Simulation summary

interstitial H atom in the vicinity of the a-HfO₂/a-InGaZn₄O₇ interface, 5.8 Å into the amorphous HfO2 from interface 2, bonded to 1 O at charge +1, bonded to 2 Hf at charge -1 by HISS (remark: one site in one model; one charge is only metastable; its depth differs with its charge; the same calculation in HSE06 missed its lab check) -> thermodynamic charge-state transition energy (+1/0) measured from the valence band top of amorphous InGaZn₄O₇ 6.57 eV, thermodynamic charge-state transition energy (+1/-1) measured from the valence band top of amorphous InGaZn₄O₇ 4.61 eV